Simulation summary

crystal & symmetry & system & method & result & experiment \\
\hline
RbScO$_{2}$ & R$\bar{3}$m, No. 166 & - & r2SCAN+rVV10 & density 4.66 g/cm³; energy above competing phases -44 meV/atom; cohesive energy 5.69 eV/atom & - \\
La4Ni3O10 & I4/mmm & - & r2SCAN & density 7.23 g/cm³; energy above competing phases 10 meV/atom; cohesive energy 6.10 eV/atom; states at Fermi level 0.09 per eV per atom & La4Ni3O10 (Fmmm): density = 7.16 g/cm³ (powder, 298 K, from literature cell parameters, X-ray density) \\
LaNi$_{4}$B & P6/mmm, No. 191 & - & r2SCAN+rVV10 & density 8.36 g/cm³; energy above competing phases -8 meV/atom; cohesive energy 5.41 eV/atom; states at Fermi level 0.41 per eV per atom & - \\
Mn$_{16}$MoSi$_{15}$O$_{48}$ & P1, No. 1 & - & r2SCAN+U & density 3.88 g/cm³; energy above competing phases 22 meV/atom & - \\
BaSrZrSnO$_{6}$ & F$\bar{4}$3m, No. 216 & - & r2SCAN & density 6.23 g/cm³; energy above competing phases 20 meV/atom; cohesive energy 5.99 eV/atom & - \\
Sc$_{8}$Si$_{7}$O$_{24}$(PO$_{4}$) & Cm, No. 8 & - & PBEsol & density 3.39 g/cm³; energy above competing phases 47 meV/atom; states at Fermi level 0.18 per eV per atom & - \\
D03 Fe3Co & Fm-3m & - & r2SCAN & density 8.22 g/cm³; energy above competing phases 17 meV/atom; cohesive energy 4.79 eV/atom; states at Fermi level 0.32 per eV per atom & - \\
Cu$_{6}$MoO$_{8}$ & Pm$\bar{3}$, No. 200 & - & r2SCAN & density 6.27 g/cm³; energy above competing phases 141 meV/atom; cohesive energy 4.38 eV/atom & - \\
Ta$_{2}$Nb$_{3}$C$_{4}$P & R$\bar{3}$m, No. 166 & non-spin-polarized & r2SCAN & density 9.78 g/cm³; cohesive energy 7.53 eV/atom; states at Fermi level 0.418 per eV per atom & - \\
Ba$_{7}$ScTa$_{16}$O$_{48}$ & P$\bar{3}$1m, No. 162 & - & r2SCANh & density 7.07 g/cm³; energy above competing phases 65 meV/atom & - \\
Zr$_{4}$AlC$_{3}$ & P6$_{3}$/mmc, No. 194 & - & LDA & density 6.07 g/cm³; energy above competing phases 8 meV/atom; states at Fermi level 0.21 per eV per atom & - \\
HoMgGe & P$\bar{6}$2m, No. 189 & - & r2SCAN & density 6.70 g/cm³; energy above competing phases 84 meV/atom; states at Fermi level 0.37 per eV per atom & - \\
Fe$_{2}$Zn$_{5}$ & P4/mbm, No. 127 & - & r2SCAN & density 7.50 g/cm³; energy above competing phases 50 meV/atom; cohesive energy 2.36 eV/atom; states at Fermi level 0.42 per eV per atom & - \\
HgGaSbTe & Pmn21 & - & r2SCAN & density 6.77 g/cm³; energy above competing phases -2 meV/atom; cohesive energy 2.25 eV/atom & - \\
Sr2AgIn3 & Cm & - & r2SCAN & density 6.06 g/cm³; energy above competing phases 9 meV/atom; cohesive energy 2.81 eV/atom; states at Fermi level 0.50 per eV per atom & - \\
A15 Nb3Sn & Pm-3n & - & r2SCAN & density 8.84 g/cm³; energy above competing phases -69 meV/atom; cohesive energy 5.87 eV/atom; states at Fermi level 1.38 per eV per atom & density = 8.92 g/cm³ (Cr3Si type, from X-ray cell, X-ray density) \\
Zr$_{26}$PtP$_{27}$ & Fm$\bar{3}$m, No. 225 & - & r2SCAN & density 5.67 g/cm³; energy above competing phases 83 meV/atom; cohesive energy 5.98 eV/atom; states at Fermi level 0.43 per eV per atom & - \\
Ca$_{35}$TaN$_{12}$Te$_{18}$ & P1, No. 1 & - & r2SCAN+rVV10 & density 4.15 g/cm³; energy above competing phases 64 meV/atom; cohesive energy 4.38 eV/atom; states at Fermi level 0.00 per eV per atom & - \\
Sc$_{3}$Ni$_{2}$Ga$_{9}$ & Immm, No. 71 & - & r2SCAN & density 6.54 g/cm³; energy above competing phases 29 meV/atom; cohesive energy 3.89 eV/atom; states at Fermi level 0.34 per eV per atom & - \\
ErNiSb & P6$_{3}$/mmc, No. 194 & - & r2SCAN & density 9.44 g/cm³; energy above competing phases 128 meV/atom; states at Fermi level 0.37 per eV per atom & - \\
AcTe$_{3}$ & Cmcm, No. 63 & - & rev-vdW-DF2 & density 7.42 g/cm³; energy above competing phases 7 meV/atom; states at Fermi level 0.22 per eV per atom & - \\
Au$_{2}$Sn$_{3}$ & Pnma, No. 62 & - & r2SCAN+rVV10 & density 10.37 g/cm³; energy above competing phases -7 meV/atom; cohesive energy 3.73 eV/atom; states at Fermi level 0.32 per eV per atom & - \\
BaGe$_{7}$P$_{10}$ & P1, No. 1 & - & r2SCAN & density 3.97 g/cm³; energy above competing phases 44 meV/atom; cohesive energy 3.69 eV/atom & - \\
Rb$_{2}$GeTeO$_{6}$ & Imma, No. 74 & - & r2SCAN & density 5.56 g/cm³; energy above competing phases 174 meV/atom; cohesive energy 3.93 eV/atom & - \\
Re3B & Cmcm & - & r2SCAN & density 19.21 g/cm³; energy above competing phases -24 meV/atom; cohesive energy 7.31 eV/atom; states at Fermi level 0.53 per eV per atom & density = 19.36 g/cm³ (orthorhombic, theoretical density from lattice) \\
Ti7MoS24 & Cm & - & r2SCAN+rVV10 & density 3.37 g/cm³; energy above competing phases 27 meV/atom; cohesive energy 4.63 eV/atom & - \\
CuCdGaS3 & Cm & - & r2SCAN+rVV10 & density 4.64 g/cm³; energy above competing phases 27 meV/atom; cohesive energy 3.65 eV/atom & - \\
Ge$_{2}$As$_{2}$Te$_{5}$ & P$\bar{3}$m1, No. 164 & - & vdW-DF-cx & density 6.44 g/cm³; energy above competing phases 4 meV/atom & density = 6.3 g/cm³ (trigonal, X-ray density) \\
Zr$_{3}$GeTe$_{3}$ & R3m, No. 160 & - & r2SCAN+rVV10 & density 6.67 g/cm³; energy above competing phases 120 meV/atom; cohesive energy 5.15 eV/atom; states at Fermi level 0.64 per eV per atom & - \\
Pt$_{4}$AlGe$_{3}$ & Cm, No. 8 & - & r2SCAN & density 12.70 g/cm³; energy above competing phases 122 meV/atom; cohesive energy 5.25 eV/atom; states at Fermi level 0.33 per eV per atom & - \\
MgZrO$_{3}$ & P2$_{1}$/c, No. 14 & - & r2SCAN & density 4.66 g/cm³; energy above competing phases 72 meV/atom; cohesive energy 6.55 eV/atom & - \\
pyrochlore Gd$_{2}$Mn$_{2}$O$_{7}$ & - & - & r2SCAN & density 7.15 g/cm³; energy above competing phases -40 meV/atom; cohesive energy 6.00 eV/atom & - \\